First-principles data

SevenNet-l3i5 (machine-learned potential) gives the V(Au)⁰ defect (next to 1 Au, 1 In and 6 Sn) in Sn₃InCuAu (space group P3m1) (36-atom cell, from the pure elements) an E_form of 0.56 eV.

r²SCAN gives the V(Cd)⁰ defect in Cd₂KF₅ (space group Immm) (32-atom cell, from the pure elements) an E_form of 8.54 eV.

N12 predicts that a neutral La vacancy (site 3 of 3) in La7Bi3N2 (space group I4/mmm) (24-atom cell, from the pure elements) (remark: doubtful: it includes the strain energy of another functional's geometry) has an E_form of 1.75 eV.

r2SCAN+rVV10 gives a neutral S-on-Sn antisite (site 2 of 2) in Hf3Sn2S3Se7 (space group P3m1) (45-atom cell, from the pure elements) an E_form of 2.40 eV.